Computed values

With r2SCAN+rVV10, we obtain for a short-circuited NiSi₂(111)/Al₀.₆₇Sc₀.₃₃N(0001)/NiSi₂(111) capacitor with a wurtzite film and Si-terminated electrodes (8 cation planes thick, ordered alloy with zigzag chains of the rarer cation, fluorite-type NiSi2 strained to fit the film, abrupt single-domain model, polarized from bottom to top, with one N vacancy in the outermost layer at the top interface, one per 83 Å², neutral cell, planes counted from the interface that the polarization points away from) (remark: not checked against measurements) an out-of-plane polar shift between the cation and anion sublattices at cation layer 7 of 0.48 Å and an out-of-plane polar shift between the cation and anion sublattices at cation layer 8 of 0.64 Å.

With r2SCAN+rVV10, we obtain for a short-circuited NiSi₂(111)/Ga₀.₆₇Sc₀.₃₃N(0001)/NiSi₂(111) capacitor with a wurtzite film and Si-terminated electrodes (8 cation planes thick, ordered alloy with zigzag chains of the rarer cation, fluorite-type NiSi2 strained to fit the film, abrupt single-domain model, planes counted from the interface that the polarization points away from) (remark: not checked against measurements) an out-of-plane polar shift between the cation and anion sublattices at cation layer 7 of 0.57 Å and an out-of-plane polar shift between the cation and anion sublattices at cation layer 8 of 0.63 Å.

Calculations on a short-circuited Pt(111)/Hf₀.₅Zr₀.₅O₂(111)/Pt(111) capacitor with the film in the ferroelectric Pca2_1 phase (abrupt monodomain MFM stack, ordered alloy of 10 cation layers, fcc Pt strained to the ferroelectric's lattice, P with respect to cubic fluorite, layers numbered from tail to head of P) with r2SCAN+rVV10 (remark: not checked against measurements; an electrode reconstructed) yield an out-of-plane polar shift between the cation and anion sublattices at cation layer 7 of 0.17 Å, an out-of-plane polar shift between the cation and anion sublattices at cation layer 8 of 0.17 Å, an out-of-plane polar shift between the cation and anion sublattices at cation layer 9 of 0.17 Å and an out-of-plane polar shift between the cation and anion sublattices at cation layer 10 of 0.23 Å.

With r2SCAN+rVV10, we obtain for a shorted metal/ferroelectric/metal capacitor with a tetragonal PbTiO₃ (001) film (space group P4mm) between a SrO-ended SrRuO₃(001) bottom contact and an Au(001) top contact (17 cation planes thick, ending in TiO2, cubic perovskite SrRuO3 and fcc Au strained to fit the film, abrupt single-domain model, polarized away from the top interface, reached by spontaneous reversal from the opposite polarity, planes counted from the interface that the polarization points away from) (remark: not checked against measurements; the top electrode is strained by up to 5.7%) an out-of-plane polar shift between the cation and anion sublattices at cation layer 7 of 0.23 Å, an out-of-plane polar shift between the cation and anion sublattices at cation layer 8 of 0.28 Å, an out-of-plane polar shift between the cation and anion sublattices at cation layer 9 of 0.23 Å, an out-of-plane polar shift between the cation and anion sublattices at cation layer 10 of 0.28 Å, an out-of-plane polar shift between the cation and anion sublattices at cation layer 11 of 0.23 Å and an out-of-plane polar shift between the cation and anion sublattices at cation layer 12 of 0.28 Å.

With r2SCAN+rVV10, we obtain for a short-circuited TiN(111)/Al₀.₆₇Sc₀.₃₃N(0001)/TiN(111) capacitor with a wurtzite film and Ti-terminated electrodes (8 cation planes thick, ordered alloy with zigzag chains of the rarer cation, rock-salt TiN strained to fit the film, abrupt single-domain model, with Sc in place of all the outermost cations at its top interface, polarized toward the top interface, planes counted from the interface that the polarization points away from) (remark: not checked against measurements; the electrode is strained by up to 5.6%) an out-of-plane polar shift between the cation and anion sublattices at cation layer 7 of 0.52 Å and an out-of-plane polar shift between the cation and anion sublattices at cation layer 8 of 0.00 Å.

Calculations on a wurtzite Al₀.₆₇Sc₀.₃₃N(0001) capacitor with short-circuited Pt(111) electrodes (8 cation planes thick, ordered alloy with zigzag chains of the rarer cation, fcc Pt strained to fit the film, abrupt single-domain model, polarized from bottom to top, with one N vacancy in the layer of cation plane 2 from the bottom, one per 55 Å², neutral cell, planes counted from the interface that the polarization points away from) with r2SCAN+rVV10 (remark: not checked against measurements) yield an out-of-plane polar shift between the cation and anion sublattices at cation layer 7 of 0.52 Å and an out-of-plane polar shift between the cation and anion sublattices at cation layer 8 of 0.57 Å.

With r2SCAN+rVV10, we obtain for a shorted capacitor of tetragonal (P4mm) BaTiO3 (001) on SrO-ended SrRuO3(001) and under Pt(001) (17 cation planes thick, ending in TiO2, cubic perovskite SrRuO3 and fcc Pt strained to fit the film, abrupt single-domain model, polarized away from the top interface, planes counted from the interface that the polarization points away from) (remark: not checked against measurements) an out-of-plane polar shift between the cation and anion sublattices at cation layer 7 of 0.13 Å, an out-of-plane polar shift between the cation and anion sublattices at cation layer 8 of 0.12 Å, an out-of-plane polar shift between the cation and anion sublattices at cation layer 9 of 0.13 Å, an out-of-plane polar shift between the cation and anion sublattices at cation layer 10 of 0.12 Å, an out-of-plane polar shift between the cation and anion sublattices at cation layer 11 of 0.13 Å and an out-of-plane polar shift between the cation and anion sublattices at cation layer 12 of 0.12 Å.

Calculations on a shorted MIM structure with VN(001) plates and a (001)-oriented P4mm PbTiO₃ insulator (16 cation planes thick, ending in TiO2 below and PbO above, rock-salt VN strained to fit the film, abrupt single-domain model, polarized toward the top interface, planes counted from the interface that the polarization points away from) with r2SCAN+rVV10 (remark: not checked against measurements; the electrode is strained by up to 5.3%) yield an out-of-plane polar shift between the cation and anion sublattices at cation layer 7 of 0.34 Å, an out-of-plane polar shift between the cation and anion sublattices at cation layer 8 of 0.47 Å, an out-of-plane polar shift between the cation and anion sublattices at cation layer 9 of 0.34 Å, an out-of-plane polar shift between the cation and anion sublattices at cation layer 10 of 0.46 Å, an out-of-plane polar shift between the cation and anion sublattices at cation layer 11 of 0.33 Å and an out-of-plane polar shift between the cation and anion sublattices at cation layer 12 of 0.45 Å.

With r2SCAN+rVV10, we obtain for wurtzite AlN(0001) sandwiched between short-circuited Ru(0001) electrodes (8 cation planes thick, hcp Ru strained to fit the film, abrupt single-domain model, with 1/3 H added for each outermost cation at its top interface, polarized toward the top interface, planes counted from the interface that the polarization points away from) (remark: not checked against measurements) an out-of-plane polar shift between the cation and anion sublattices at cation layer 7 of 0.59 Å and an out-of-plane polar shift between the cation and anion sublattices at cation layer 8 of 0.63 Å.

With r2SCAN+rVV10, we obtain for a shorted capacitor of wurtzite Al0.67Sc0.33N (0001) on Al(111) and under Ru(0001) (8 cation planes thick, ordered alloy with zigzag chains of the rarer cation, fcc Al and hcp Ru strained to fit the film, abrupt single-domain model, polarized toward the top interface, planes counted from the interface that the polarization points away from) (remark: not checked against measurements; an electrode reconstructed) an out-of-plane polar shift between the cation and anion sublattices at cation layer 7 of 0.52 Å and an out-of-plane polar shift between the cation and anion sublattices at cation layer 8 of 0.57 Å.

With r2SCAN+rVV10, we obtain for a wurtzite AlN(0001) capacitor with short-circuited Pd(001) electrodes (8-cation-layer monodomain film, abrupt interfaces, face-centered cubic palladium strained to match, polarization pointing from the first layer to the last) (remark: not checked against measurements) an out-of-plane polar shift between the cation and anion sublattices at cation layer 7 of 0.58 Å and an out-of-plane polar shift between the cation and anion sublattices at cation layer 8 of 0.63 Å.